Calculated properties

| Compound | Space group | Method | Result |
|---|---|---|---|
| RaWO4 | I41/a | r2SCAN | volume 18 Å³ per atom |
| Pd₂HfF₈ | C2/m | r2SCAN | formation energy -2.6 eV per atom |